{"compound": "clean C54 TiSi₂(001) surface", "system": "surface Si atom (bonded to 4 Ti and 3 Si, and to Zn of the adsorbate; level with the adsorbate-free surface's top heavy atom; one of 2 alike) beside intact adsorbed ZnMe2, at a coverage of 0.64/nm²", "method": "r2SCAN ΔSCF on r2SCAN+rVV10 geometries", "remark": "its lab check passed, but had no case like this; the thin slab distorts; the surface is metastable, as it has a lower form", "BE(Si 2p3/2) relative to the Fermi edge with single-line experimental calibration [eV]": 98.96, "Si 2p3/2 chemical shift referenced to the substrate's own Si 2p3/2 line [eV]": -0.01, "Si 2p3/2 XPS shift due to initial-state effects, measured from the substrate's own peak [eV]": 0.10, "final-state term of ΔEB(Si 2p3/2) relative to the substrate peak [eV]": -0.11}
{"compound": "Cl_O in a-In₂O₃", "method": "HSE06 (relaxed in HSE06)", "remark": "a learned potential made the glass; not checked against measurements; the sites that gave a value needn't be typical", "O vacancy filling energy standard deviation across sites (½Cl₂ as the source, initial charge +2, final charge +1, Fermi energy at the CBM) [eV]": 0.19}
{"compound": "aluminum diffusion along the (202̄1)[12̄10] symmetric tilt grain boundary in hexagonal close-packed ruthenium", "method": "DFT-r2SCAN", "remark": "this method missed its lab check", "sum of migration energy along [12̄10] and any defect formation energy [eV]": 3.03, "sum of migration energy along [101̄4̄] and any defect formation energy [eV]": 4.45, "minimum activation energy over directions, referenced to bulk diffusion [eV]": -1.73, "ΔQ + E_seg for the direction of lowest activation energy, with ΔQ = Qgb − Q_bulk [eV]": -2.33}
{"compound": "bulk BP (F-43m) in which 1.56% of the boron sites are occupied by tin (impurity density 6.7×10²⁰ cm⁻³)", "system": "neutral dopants in a periodic supercell, undoped r2SCAN lattice parameters, without SOC", "method": "LAK on r2SCAN geometries", "remark": "not checked against measurements", "number of free electrons per dopant atom": 1}
{"compound": "the reaction SiH3N(CH3)2* → N(CH3)2* + SiH3* on Si-terminated IrSi(011) (axes b < a < c) precovered with 7.6 Si per nm²", "system": "1.57 nm² cell", "method": "rev-vdW-DF2", "remark": "this method missed its lab check on clean surfaces' barriers", "barrier height from the adsorbed reactant to the transition state [eV]": 0.40, "ETS relative to the gas-phase reactant [eV]": -0.58}
{"compound": "fluorinated (1̄11) facet of m-ZrO₂ carrying 18.0 F per square nanometre", "system": "reaction Zr(HCOO)3* + F* → Zr vacancy + ZrF(HCOO)3(g) at a top Zr atom (originally bonded to 6 F; already out on the surface, 6.4 Å from its lattice site), on a reconstructed surface, cell area 1.33 nm²", "method": "r2SCAN+rVV10", "remark": "not checked against measurements; includes a rearrangement of the surface; the surface has many rebuilt forms, and lower ones may exist; the surface is metastable, as it has a lower form", "desorption energy (E_des) of the etch product [eV]": 3.80}
{"compound": "amorphous indium-gallium oxide (1:5 In:Ga)", "system": "Ga atom (neighbours O at 1.86, 1.86 and 1.87 Å; H at 1.53 Å; nearest metal Ga at 2.94 Å; 1.53 Å from the defect) at an O vacancy holding one H (charge -1; as H on metal; the missing O was bonded to 3 Ga; nearest metals Ga at 1.8 Å, Ga at 1.8 Å, Ga at 2.0 Å, Ga at 3.3 Å and Ga at 3.6 Å)", "method": "HSE06 ΔSCF on r2SCAN geometries", "remark": "not checked against measurements; a learned potential made the glass; metals trap two of the electrons, and in HSE06 such forms are almost never as stable as charge +1; without the cell's charged background, about 0.2 eV higher per unit of positive charge", "Ga 2p core-level shift (CLS) from the mean Ga binding energy in the pristine film [eV]": -0.55}
{"compound": "bare Co(0001)", "system": "N atom (in C2H6N; bonded to 2 C, and to 2 Co of the surface) of the adsorbed product of the step Ti(NMe2)4 → Ti(NMe2)3* + NMe2*, coverage 1.19 per nm²", "method": "r2SCAN on r2SCAN+rVV10 geometries", "remark": "the product may have lower forms", "ground-state Bader charge of N [e]": -1.17, "final-state partial charge on N from Bader analysis, including the charge of the core hole [e]": -1.16, "Bader electrons gained by the adsorbate upon core-hole creation (overestimates the charge transfer)": 0.67}
{"compound": "the aqueous cleavage of the In-O bond of In(OH)2(H2O)-OZn(OH)(H2O)2 (a cluster model of an oxide of In, Ga, Zn or Sn, such as IGZO or ITO) by HF", "system": "3 further explicit waters, etchant at 1 mol/L, an alternative to the lowest path found, a path on which the metal first binds the new group", "method": "ωB97M-V/SMD//B3LYP-D4", "remark": "this method missed its lab check; the metal has fewer neighbors than in many solids, so may react far more easily than its film; the metal may hold too few waters; ωB97M-V's barriers on metals are below measured ones; forms with a further bridge, which can be much lower, were left out", "Δ‡G at 25 °C (greatest increase from the reactants or any preceding local minimum) [kJ/mol]": 42.2}
{"compound": "amorphous In-Ga-Zn oxide (In:Ga:Zn = 2:3:1)", "system": "Zn atom (neighbours O at 1.90, 1.92, 2.01 and 2.08 Å; nearest metal Ga at 3.01 Å; 2.35 Å from the defect) at an O vacancy (charge +2; the missing O was bonded to 2 In, 1 Ga and 1 Zn; nearest metals In at 2.3 Å, Zn at 2.3 Å, In at 2.9 Å, Ga at 2.9 Å and Ga at 3.4 Å)", "method": "LAK on r2SCAN geometries", "remark": "such values missed their lab check; a learned potential made the glass", "nuclear quadrupole coupling constant C_Q of ⁶⁷Zn [MHz]": 27.1, "quadrupolar asymmetry parameter ηQ": 0.82}
{"compound": "BH2 adsorbed on Rh(211) precovered with 5.6 Cl per nm²", "system": "1.07 nm² cell", "method": "rev-vdW-DF2", "net QTAIM charge on the adsorbate [e]": 0.15, "adsorption-induced work function change [eV]": -0.12, "upper end of the adsorbate's harmonic vibrational spectrum [cm-1]": 1653}
{"compound": "amorphous Si3N4 with 4.3 F and 4.3 NH per nm²", "system": "surface Si atom (bonded to 3 N, and to C of the adsorbate; 2.2 Å below the adsorbate-free surface's top heavy atom) beside reacted CO (inserted into a surface Si-N bond), coverage 0.86 per nm²", "method": "r2SCAN ΔSCF on r2SCAN+rVV10 geometries", "remark": "its lab check passed, but had no case like this; one small patch, and a learned potential made the glass; the surface is metastable, as it has a lower form; other products may be lower", "Si 2p3/2 binding energy (referenced to the vacuum level of the adsorbate-free surface, calibrated to one measured line) [eV]": 106.35, "Si 2p3/2 chemical shift referenced to the substrate's own Si 2p3/2 line [eV]": -0.66, "Si 2p3/2 XPS shift due to initial-state effects, measured from the substrate's own peak [eV]": -0.71, "final-state term of ΔEB(Si 2p3/2) relative to the substrate peak [eV]": 0.05}
{"compound": "gas-phase reaction Ti(CF3)(OMe)3 → Ti(OMe)3 + CF3", "method": "a collision-limit estimate on PBE0-D3(BJ)", "remark": "not checked against measurements", "log₁₀ of the upper-bound high-pressure-limit rate coefficient in s⁻¹ at 200 °C": -6.5, "log₁₀ of the upper-bound high-pressure-limit rate coefficient in s⁻¹ at 300 °C": -1.9, "log₁₀ of the upper-bound high-pressure-limit rate coefficient in s⁻¹ at 400 °C": 1.4}
{"compound": "amorphous In-Zn oxide (In:Zn = 5:1)", "system": "mean spectrum of 56 random O atoms, defect-free, 1 eV broadening, energy scale calibrated to ZnO's measured peak", "method": "LAK with a full core hole on r2SCAN geometries", "remark": "such values missed their lab check; a learned potential made the glass", "E_onset (O K-edge, σ = 0.25 Mb) [eV]": 531.38, "E_centroid (O K-edge XAS, 528–548 eV) [eV]": 538.25, "O K-edge XAS peak position (1st of 2 peaks) [eV]": 533.3, "energy of the 2nd of 2 peaks in the O K-edge XANES [eV]": 537.8}
{"compound": "reaction Cu(cyclo[CCHCHCHCH])(P(CH3)3)* → Cu(P(CH3)3)* + cyclo[CCHCHCHCH]* on Al/Cu-terminated η2-CuAl(001) (axes b < c < a)", "method": "harmonic transition-state theory on rev-vdW-DF2", "remark": "this method missed its lab check on barriers", "log10(kf/s⁻¹) at 200 °C": 5.5, "log10(kf/s⁻¹) at 300 °C": 6.8, "log10(kf/s⁻¹) at 400 °C": 7.7, "base-10 logarithm of the per-site reverse rate constant in s⁻¹ at 300 °C and unit coverages": 4.7}
{"compound": "4H-silicon carbide", "space_group": "P6₃mc", "system": "Sc incorporated on the Si sublattice neighboring vanadium incorporated on the Si sublattice, Si(k) and Si(k) sites, total magnetization 0 μ_B (q = 0) and 1 μ_B (q = -1), metastable structure at q = 0", "method": "DD-r2SCAN", "remark": "such values missed their lab check", "emission linewidth at 0 K for electron capture by the 0 charge state [eV]": 0.42, "emission FWHM at 0 K for hole capture in charge state -1 [eV]": 0.42}
{"compound": "dimolybdenum carbide (Mo₂C)", "space_group": "Pbcn", "system": "Y incorporated on the Mo sublattice, chemical potentials bounded by the elemental phases or spontaneous vacancy formation, competing compounds not considered", "method": "optB86b-vdW on r2SCAN geometries", "remark": "not checked against measurements", "solution energy of Y under Mo-rich conditions, relative to bulk Y [eV]": 0.55, "solution energy of Y under C-rich conditions, relative to bulk Y [eV]": 0.27}
{"compound": "amorphous Ga-Zn oxide (Ga:Zn = 1:5)", "system": "O vacancy (charge +1)", "method": "DFT-r2SCAN", "remark": "not checked against measurements; a learned potential made the glass; such forms are almost never the stable ones; some sites may ionize in a larger cell; some sites aren't minima in HSE06; some sites have a separate and much higher structure than the next lower charge's", "total In, Ga and H hyperfine broadening of the ESR signal (1σ), average of 31 sites [mT]": 31.0, "SD of the complete ESR hyperfine pattern from In, Ga and H (minimum of 31 sites) [mT]": 0.2, "square root of the second central moment of the full In, Ga and H EPR hyperfine pattern, maximum over 31 sites [mT]": 80.8, "site-to-site scatter (1σ, 31 sites) in the standard deviation of the entire EPR pattern arising from In, Ga and H hyperfine interactions [mT]": 30.3}
{"compound": "gaseous Co(CO)2(NO)(N2)", "system": "name: dicarbonyl(dinitrogen)(nitrosyl)cobalt", "method": "binary-encounter-Bethe (BEB) theory on Hartree-Fock orbitals with an ωB97M-V threshold", "remark": "not checked against measurements; its ionization threshold is unsure; spin-contaminated", "total ionization cross section at an incident electron energy of 8 eV [Å²]": 0.00671, "total ionization cross section at an incident electron energy of 10 eV [Å²]": 0.297, "total ionization cross section at an incident electron energy of 12 eV [Å²]": 0.700, "total ionization cross section at an incident electron energy of 15 eV [Å²]": 1.28, "total ionization cross section at an incident electron energy of 20 eV [Å²]": 2.68}
{"compound": "tungsten (100) surface, bare before adsorption, with 30.0 × 10¹⁴ F atoms/cm² adsorbed", "system": "reaction HF(g) → F(surface) + 1/2 H2(g), 0.80 nm^2 surface supercell", "method": "rev-vdW-DF2//r2SCAN+rVV10", "remark": "r2SCAN+rVV10 missed its lab check; a rebuilt layer, which a real surface needn't reach; r2SCAN+rVV10's magnetism here may be an artefact", "avg. reaction energy, zero to current coverage [eV]": -0.88}
{"compound": "amorphous In-Ga oxide (In:Ga = 1:2)", "system": "O atom (bonded to 3 Ga; 3.52 Å from the defect) at an O vacancy holding two H (charge +2; as one H on metal and a hydroxyl; the missing O was bonded to 3 Ga; nearest metals Ga at 2.0 Å, Ga at 2.1 Å, Ga at 2.3 Å, Ga at 2.8 Å and Ga at 3.1 Å)", "method": "LAK on r2SCAN geometries", "remark": "such values missed their lab check; a learned potential made the glass", "¹⁷O NMR quadrupolar coupling parameter C_Q [MHz]": 6.04}
{"compound": "one Cs atom on free-standing monolayer 1H-MoTe2 with one Mo vacancy", "system": "where it lands, in a periodic sheet of 62 atoms", "method": "r2SCAN+rVV10", "ε_HOMO relative to E_vac on the atom's side [eV]": -3.72, "E_LUMO vs. vacuum level on the side with the atom [eV]": -3.17}
{"compound": "monoclinic hafnia", "system": "In incorporated on the Hf sublattice neighboring Y incorporated on the Hf sublattice, charge -1, spin 1/2, about C1 symmetry, nucleus: O with 2 Hf at 2.10 to 2.13 Å and 1 In at 2.50 Å, with the most spin", "method": "DFT-HSE06", "remark": "this charge is never the stable one", "¹⁷O isotropic hyperfine coupling constant [MHz]": -43.3, "anisotropic part b of the ¹⁷O hyperfine interaction (A∥ = a_iso + 2b) [MHz]": -120, "¹⁷O quadrupolar coupling constant CQ [MHz]": -14.3, "electric field gradient asymmetry parameter": 0.28, "Voronoi atomic spin population ρ [electrons]": 0.793, "s contribution to the site's PAW-sphere spin magnetisation [electrons]": 0.011}
{"compound": "gas-phase protonolysis of (EtCp)Rh(CO)2 by HCOOH, giving Rh(HCOO)(CO)₂ and EtCpH", "system": "EtCpH: 1-ethylcyclopentadiene", "method": "PBE0-D3(BJ)//ωB97X-D3(BJ)", "remark": "the same calculation in ωB97M-V missed its lab check on activation energies; part of the path wasn't followed, so the barrier may be higher", "ΔH‡ (298 K, singlet path, vs. separated reactants) [kJ/mol]": 80.9}